Calculated properties

compound & system & theory & remark & result \\
\hline
gaseous WO3⁺ & doublet, cation of: tungsten trioxide & ωB97X-D3(BJ) & - & ZPE 0.227 eV \\
gaseous CHCl⁻ & doublet, anion of: chloromethylene & ωB97X-D3(BJ) & - & ZPE 0.276 eV \\
gaseous Ga(NEt2)3 & name: tris(diethylamido)gallium & ωB97X-D3(BJ) & - & ZPE 11.419 eV \\
gaseous AlCl2(NCO)⁺ & doublet, cation of: dichloro(isocyanato)aluminium & ωB97X-D3(BJ) & - & ZPE 0.422 eV; lowest normal-mode frequency (harmonic) 26 cm-1; highest ν$_{harm}$ 2006 cm-1 \\
gaseous AlCl2 & name: aluminium dichloride & ωB97X-D3(BJ) & - & ZPE 0.075 eV \\
gaseous Ga(SiH3)2 & name: bis(silyl)gallium & ωB97X-D3(BJ) & - & ZPE 1.327 eV \\
gaseous SiMe3(NMe2) & name: (dimethylamino)trimethylsilane (DMATMS) & ωB97X-D3(BJ) & - & ZPE 5.290 eV \\
gaseous Ge(OH)4⁻ & doublet, anion of: tetrahydroxygermane & ωB97X-D3(BJ) & - & ZPE 1.474 eV \\
gaseous ZrHF & name: fluorohydridozirconium & ωB97X-D3(BJ) & - & ZPE 0.165 eV \\
gaseous Ru(chd)(CO)⁻ & doublet, anion of: carbonyl(1,3-cyclohexadiene)ruthenium & ωB97X-D3(BJ) & - & ZPE 3.568 eV \\
gaseous Hf(O)H2⁻ & doublet, anion of: dihydridooxohafnium & ωB97X-D3(BJ) & - & ZPE 0.319 eV \\
gaseous SbI & name: antimony monoiodide & ωB97X-D3(BJ) & - & ZPE 0.014 eV; vibrational frequency (harmonic) 232 cm-1 \\
gaseous Ag(O2CH)⁺ & doublet, cation of: (formato)silver & ωB97X-D3(BJ) & - & ZPE 0.578 eV; lowest normal-mode frequency (harmonic) 121 cm-1; highest ν$_{harm}$ 3180 cm-1 \\
gaseous SnMeBr3 & name: tribromo(methyl)tin & ωB97X-D3(BJ) & - & ZPE 1.066 eV; lowest normal-mode frequency (harmonic) 70 cm-1; highest ν$_{harm}$ 3197 cm-1 \\
gaseous CI2 & name: diiodomethylene & ωB97X-D3(BJ) & - & ZPE 0.082 eV \\
gaseous ReF & name: rhenium monofluoride & ωB97X-D3(BJ) & a ground state's spin is unsure & ZPE 0.043 eV; vibrational frequency (harmonic) 697 cm-1 \\